1. Pt3Zn3Al2 [Pm], Pb-for-Al substitution (12-fold site), on 1 of 8 sublattice sites: GGA-PBEsol ΔE_sub 2.85 eV
2. ScCu2InO4 [P-3m1]: GGA-PBE ΔEf -1.73 eV per atom
3. (10-10)-oriented WCu5 surface [P6322], 3.9 Å thick film: GGA-PBE E_surf 1.69 J m-2
4. InAlO3 [P1], neutral In-on-Al antisite (6-fold site), 30-atom cell: GGA-PBE theoretical widest gap in the density of states around EF 1.658 eV, theoretical electronic gap between occupied and empty levels 1.658 eV
5. (1 1 0)-oriented chalcopyrite ZnSnSb2 surface, 8.9 Å thick film: PBE+D3 (remark: doubtful: it includes the strain energy of another functional's geometry) E_surf 0.62 J m-2
6. (1 1 0)-oriented zircon-type YAsO4 surface, 7.5 Å thick film: GGA-PBEsol E_surf 0.88 J m-2
7. Ga5AlN6 [Cm], neutral Ga vacancy (site 4 of 5), vs. pure elements, 36 atoms/cell: MACE-MPA-0 (machine-learned potential) formation energy 6.19 eV
8. GeSi7 [Pm], P-for-Si substitution (site 7 of 7), on 1 of 28 sublattice sites: GGA-PBE a-axis length 6.372 Å, lattice parameter b 3.873 Å, length of lattice vector c 6.714 Å, average bond length at the dopant site (4 nearest neighbors) 2.375 Å, volumetric strain based on volume per atom -0.350 %
9. Mo2S3Te [P3m1], neutral S vacancy (site 2 of 3), vs. pure elements, 24 atoms/cell: PET-OMat-S (machine-learned potential) (remark: doubtful: it includes the strain energy of another functional's geometry) formation energy 3.02 eV
10. NbSnS4, two-dimensional structure: r²SCAN work function φ 5.77 eV
11. rocksalt NaF [Fm-3m], Zn-for-Na substitution, on 1 of 16 sublattice sites: mBJ total magnetization of the cell 1 μB, highest spin moment of any atom 0.495 μB
12. HfTiN2 [Pmmm], +0.5% biaxial strain in the (100) plane ({110} of the parent cubic lattice): GGA-PBE electronic DOS in a window of about ±0.4 eV centered on the Fermi energy 0.390 states/eV per atom